Simulation summary

DFT-r2SCAN predicts that indium-doped wurtzite GaN (16.7% of cation sites) (zero stress, single Ga$_{40}$In$_8$N$_{48}$ SQS, homogeneous polarization switching via the nonpolar h-BN-like phase) (remark: not checked against measurements) has a switching barrier of 462.9 meV per formula unit, an energy of the reversed state relative to the start, with the dopants left in place of 0.1 meV per formula unit and a spontaneous polarization (half the charge switched along c) of 128.1 μC/cm².
r²SCAN on PBEsol geometries predicts that randomly placed Si vacancies in CoSi (P213) (12.0 per 100 lattice sites, or 24% of the Si sites, begun with parallel moments) (remark: this functional tends to overestimate metals' moments) has a density of states at the Fermi level of 0.39 states/(eV atom).
r²SCAN+rVV10 on r²SCAN geometries predicts that an extra Ru atom in hydrogenated amorphous carbon (a-C:H) with 36% H (charge +2, Fermi level at mid-gap, mean over cells' lowest sites) (remark: not checked against measurements; the glass is a bond-switching model) has a solution energy (against bulk Ru) of 5.44 eV and a solution energy (against a free Ru atom) of -1.23 eV.
rev-vdW-DF2 gives CH3C(C)CHC adsorbed on Ru(0001) (remark: this method missed its lab check) a formation energy (against CH4(g) and H2(g)) of 3.77 eV.
scalar-relativistic r²SCAN predicts that an isolated pair of neutral K and Cr atoms (lowest electronic state found, the interaction energy over the bare nuclei's repulsion) (remark: not checked against measurements) has a screening function (1.8 Å apart) of 0.00101, a screening function (2 Å apart) of 0.000564, a screening function (2.2 Å apart) of 0.000288, a screening function (2.4 Å apart) of 9.56e-05, a screening function (2.6 Å apart) of -4.41e-05 and a screening function (2.8 Å apart) of -0.000144.
transition-state theory on optB88-vdW//r²SCAN+rVV10 gives tetrakis(dimethylamido)hafnium adsorbed on a full inhibitor layer of butylphosphonic acid (bound by BuPO3H2 → PC4H10O3* + ½ H2; 5.4 per nm²) on clean tungsten (110) surface (A = 1.48 nm², P = 10 Pa) (remark: not checked against measurements; with estimated vibrations) a log10 of the equilibrium fractional coverage by the intact molecule, ignoring reactions (250 °C) of -6.7.
HSE06 on r²SCAN geometries predicts that an In atom (neighbours O at 2.02, 2.11, 2.16, 2.20 and 2.26 Å; nearest metal Zn at 3.03 Å; 5.02 Å from the defect) at an O vacancy (charge +1; the missing O was bonded to 2 In and 2 Zn; nearest metals Zn at 1.9 Å, In at 2.2 Å, In at 2.3 Å, Zn at 2.5 Å and Zn at 3.2 Å) in a-InGaZnO$_4$ cooled at a rate of 270 × 10¹² K/s (remark: a learned potential made the glass; this form is never the stable one in HSE06) has a net s spin on the atom (in its PAW sphere) of 0.004 electrons, a net p spin on the atom (in its PAW sphere) of 0.002 electrons and a net d spin on the atom (in its PAW sphere) of 0.000 electrons.
CCSD(T)//ωB97X-D3(BJ) gives the gas-phase dissociation Hmmp → CH3OCHC(CH3)2OH + H (parent molecule: 1-methoxy-2-methyl-2-propanol) (remark: not checked against measurements) a bond dissociation energy at 0 K of 4.10 eV.
r²SCAN+rVV10 predicts that the V(001)/P4mm-BaTiO$_3$(001)/V(001) junction in short circuit (17 cation planes thick, ending in TiO2, bcc V strained to fit the film, abrupt single-domain model, at the interface that the polarization points away from) (remark: not checked against measurements; the electrode is strained by up to 5.9%) has a distance from the film's outermost cations to the electrode's first plane of 2.10 Å, a buckling of the electrode's first plane of 0.01 Å, a Bader charge of the nearer half of the electrode of 3.90 e/nm², a mean Bader charge of the film's outermost O of -1.29 e and a greatest height of the film's O beyond its outermost cations of 0.18 Å.
rev-vdW-DF2 gives the surface reaction MoO$_2$I_ads → MoOI_ads + O_ads on single-crystal Mo(321) a Mo-O distance in the transition state (breaking bond) of 2.46 Å, a magnitude of the transition state's imaginary frequency (rigid slab) of 118 cm-1, a net Bader charge on the adsorbate in the transition state of -1.94 e and a zero-point correction to the forward barrier of -0.02 eV.
RPBE + harmonic transition-state theory on rescaled rev-vdW-DF2 geometries and vibrations gives inward diffusive transport of H at the mixed Al–Ir termination of IrAl(110) (the most weakly bound atom of an adsorbed layer of 9.8 H atoms/nm² (5 per cell), with the others left on the surface, from its most stable site on the surface to that up to 2.15 Å deep, no tunneling) (remark: not checked against measurements; the saddle leads to a state with another adatom moved) a log10 of the rate constant in s⁻¹ (200 °C) of -1.4, a log10 of the rate constant in s⁻¹ (300 °C) of 1.1 and a log10 of the rate constant in s⁻¹ (400 °C) of 2.9.
PBE0-D3(BJ)//ωB97X-D3(BJ) predicts that the electron-induced ion-pair dissociation of gaseous CoCl(CO) into CO⁺ and CoCl⁻ (remark: not checked against measurements) has a thermochemical threshold energy at 0 K of 14.46 eV.
DFT-r2SCAN predicts that W migration by the vacancy mechanism in WC (P-6m2) (self-diffusion, rich limits set by the pure elements or spontaneous vacancies, ignoring other compounds) (remark: this method missed its lab check; diffusion in real samples may be far faster) has an activation energy of diffusion with equilibrium vacancies (W-rich) of 10.52 eV and an activation energy of diffusion with equilibrium vacancies (C-rich) of 10.06 eV.
DFT-r2SCAN gives an O atom (bonded to 4 Zn; 3.61 Å from the defect) at an O vacancy (charge 0; the missing O was bonded to 1 In, 1 Ga and 2 Zn; nearest metals Ga at 1.7 Å, Zn at 1.9 Å, Zn at 2.0 Å, In at 2.9 Å and Ga at 3.2 Å) in In-Ga-Zn oxide (amorphous, 4:2:3 metal atomic ratio) (remark: not checked against measurements; a learned potential made the glass; with the core hole its sign may differ) an initial-state O 1s binding-energy shift (relative to its element's mean in the defect-free film) of 0.12 eV and an initial-state O 1s binding-energy shift (relative to the same atom without the defect) of -0.04 eV.
transition-state theory on r²SCAN-D4//PBE0-D3(BJ) predicts that the gas-phase reaction WO2F2 + NH3 → WO2F(NH2) + HF (remark: not checked against measurements; the saddle lies below the separated products; the barrier from the reactants' complex may be much higher) has a log10 of the rate per molecule in s⁻¹ under 100 Pa of the co-reactant (200 °C) of -0.9, a log10 of the rate per molecule in s⁻¹ under 100 Pa of the co-reactant (300 °C) of -0.2 and a log10 of the rate per molecule in s⁻¹ under 100 Pa of the co-reactant (400 °C) of 0.2.
r²SCAN+rVV10 gives S adatom on free-standing phosphorene a most stable charge with Fermi level in mid gap of 0.00 e.